RbCdSb (rubidium cadmium antimonide) (space group P4/nmm, No. 129) (-1.2% biaxial strain in the (001) plane) was studied in r²SCAN, where its softest optical mode frequency at q = 0 (negative if unstable) equals 29.44 cm^-1.